Formula  Space group  Theory  Result
Li2CeSmSe4  P2/m  r2SCAN  net magnetisation (Sm-4f moments not included) 0.00 μB per formula unit
CuPdS2  No. 53  r2SCAN  stiffness matrix element C44 52.8 GPa; stiffness matrix element C55 5.1 GPa; stiffness matrix element C66 3.4 GPa
InPO4·2H2O  No. 14  r2SCAN  average volume of indium atoms by Bader partitioning 11.5 Å3; average volume of hydrogen atoms by Bader partitioning 1.6 Å3; average volume of phosphorus atoms by Bader partitioning 2.8 Å3; average volume of oxygen atoms by Bader partitioning 16.4 Å3
Y12Ni5In  Immm  r2SCAN  heat of formation -0.32 eV atom⁻¹